Calculated properties

With PBEsol+D3(BJ), we obtain for InAl3O6 (R3, No. 146) an orientationally averaged effective hole mass (harmonic average) of 2.198 m0.